First-principles data

Zn2Cd2HgSe5 in P3m1 / DFT-PBE / density: 5.744 g/cm³ / mean distance to the nearest neighbour: 2.582 Å / lattice constant a: 4.251 Å / lattice constant c: 35.13 Å / mean distance from the Zn site to its 4 nearest neighbours: 2.545 Å
BaSnTi2O6 in I4mm / DFT-PBE / density: 5.036 g/cm³ / mean distance to the nearest neighbour: 1.999 Å / lattice constant a: 5.438 Å / lattice constant c: 9.985 Å / mean distance from the Sn site to its 12 nearest neighbours: 2.886 Å
WZrS2Se2 in Pm / r²SCAN+D3(BJ) / density: 6.445 g/cm³ / mean distance to the nearest neighbour: 2.487 Å / lattice constant a: 6.000 Å / lattice constant b: 3.392 Å / lattice constant c: 12.59 Å / β of the conventional cell: 90.40 °
cubic niobium nitride / DFT-PBEsol / density: 8.464 g/cm³ / mean distance to the nearest neighbour: 2.189 Å / lattice constant a: 4.378 Å / mean distance from the Nb site to its 6 nearest neighbours: 2.189 Å; vs expt.: density 8.47 g/cm³ (fcc), a = 4.42 Å (rock salt)